[r²SCAN] SrGaSi (I41md, #109), Na_Sr center, 1 in 10: substitution energy = 1.68 eV
[r²SCAN] NbS (P3m1), Si substituting for Nb, 1 in 18: lattice constant a = 3.311 Å, lattice constant c = 3.320 Å, mean distance from the doped site to its 6 nearest neighbours = 2.582 Å, change in volume per atom = 0.796 %
[r²SCAN+rVV10] Ru3Te8 (R-3), neutral O interstitial, 33-atom cell, Ru-rich: formation energy = -0.79 eV
[r²SCAN] TaRh2 (P63/mmc, #194), V_Ta^{0} center, 36-atom cell: density of states within about 0.4 eV of the Fermi level = 0.550 states/eV per atom
[vdW-DF-C09] KYRuH6 (F-43m), neutral Y-on-Ru antisite, 72-atom cell, from the pure elements (remark: doubtful: it includes the strain energy of another functional's geometry): formation energy = 2.15 eV
[r²SCAN] MgCu6Si2 (P4/mmm, #123), V_Mg^{0} center, 36-atom cell, from the pure elements: formation energy = 1.80 eV
[r²SCAN] SrRhGa(100) (P4/nmm, #129), 17.4 Å film: surface energy = 1.03 J/m²
[HSE12s] BaTiP2O8 (P-3): calculated band gap = 4.89 eV; vs observed: BaTiP2O8 (phase not stated): band gap = 3.8 eV (298 K)
[DD-r²SCANH] half-Heusler LiMgBi (F-43m, #216): calculated band gap = 1.39 eV; vs observed: band gap = 0.4 eV (antifluorite type)
[r²SCAN] CaYIr, (110)-cut slab, about 7 Å thick: ionization energy = 3.11 eV
[r²SCAN] K2CdGeSe4 (I-42m), (001) surface, 13.6 Å film: surface energy = 0.74 J/m²
[HSE] Zr6Al2P(10-10) (P-62m, #189), 13.0 Å film: density of states within about 0.2 eV of the Fermi level = 0.696 states/eV per atom
[vdW-DF-C09] CrRh2Ni5 (Pbam, #55), Cr_Ni^{0} center (site 2 of 3), 32-atom cell: density of states within about 0.4 eV of the Fermi level = 1.436 states/eV per atom
[GGA-PBEsol] CaLa2Pd2(100) (P4/mbm, #127), 11.9 Å film: work function = 2.84 eV
[PET-OMat-S+D3(BJ) (machine-learned potential)] WSSe (Pmma), neutral Se interstitial, 24-atom cell, from the pure elements (remark: doubtful: the cells may differ in a second way, such as a distortion that only some of them made, so their differences needn't come from the stated change): formation energy = 2.98 eV
[r²SCAN+SOC] Ba4PoI4(110) (C2/m, #12), 9.2 Å film: ionization energy = 2.59 eV